Simulation summary

amorphous multicomponent oxide with In, Ga and Zn cations in a mole ratio of 1:3:2, In atom (bonded to 4 O; to 5 O without the defect; 2.85 Å from the defect) at interstitial H (charge -1; as H on metal; nearest metals In at 1.8 Å, Zn at 2.0 Å, In at 2.8 Å, Ga at 2.9 Å and Zn at 3.2 Å) by LAK on r2SCAN geometries (remark: such values missed their lab check, which had only other elements; a learned potential made the glass; usually not the lowest form at this charge) -> ¹¹⁵In quadrupole coupling C_Q (eQV_zz/h) 272 MHz